First-principles data

Calculations on a Zn atom (bonded to 4 O; 2.36 Å from the defect) at interstitial H (charge -1; as a hydroxyl; nearest metals Zn at 2.2 Å, Zn at 2.4 Å, Ga at 2.5 Å, Ga at 3.0 Å and Ga at 3.0 Å) in amorphous ternary oxide containing gallium and zinc in a mole ratio of 1 to 1 with r²SCAN (remark: not checked against measurements; a learned potential made the glass; metals trap two of the electrons; includes a lasting rearrangement of the glass; without the cell's charged background, about 0.2 eV higher per unit of positive charge; with the core hole its sign may differ) yield a Zn 1s binding energy shift without final-state effects, relative to the Zn average in the defect-free film of -0.17 eV and an initial-state ΔBE(Zn 1s) vs. the same atom without the defect of -0.07 eV.